First-principles data

Crystal & Symmetry & Case & Functional & Remark & Result & experimental value \\
\hline
CaZrO3 & P3m1 & (11-20) surface, 5.3 Å film & HSE06@PBE & - & theoretical smallest direct gap 5.045 eV & - \\
Al2TeSe & - & neutral Te vacancy in a sheet, 36-atom cell, from the pure elements & DFT (PBEsol) & - & defect formation energy 1.9 eV & - \\
o-hafnium dioxide & Pca2$_1$, orthorhombic & - & DFT (PBEsol) & - & lattice constant a 5.231 Å; lattice constant b 5.026 Å; lattice constant c 5.046 Å; density 10.54 g/cm³; mean distance to the nearest neighbour 2.068 Å; shortest distance between two atoms 2.040 Å & HfO2 (tetragonal, P42/nmc): density = 10.01 g/cm³ (theoretical density) \\
Sc$_2$Ge$_2$Se$_5$ & P-3m1, trigonal & nanosheet, 2L & DFT-LDA & - & electron affinity 5.2 eV & - \\
monoclinic gallium sesquisulfide & - & (010) surface, 6.3 Å thick film & PBE0@PBE & - & ionization potential 7.5 eV & - \\
Li2TaNbO6 & R3 & - & vdW-DF-cx & doubtful: it includes the strain energy of another functional's geometry & energy of formation -2.7 eV per atom & - \\
LaNi2P2 & I4/mmm & (100) surface, 8.0 Å film & DFT (PBEsol) & - & density of states within about 0.2 eV of the Fermi level 0.736 states/eV per atom & - \\
carbon & - & N substitutional (N$_{\mathrm{C}}$) in a sheet, sublattice concentration 1/32 & DFT (PBEsol) & doubtful: the moment doesn't fit the electron count, so bands are partly filled on this k-mesh & theoretical gap between filled and empty levels 0.000 eV & - \\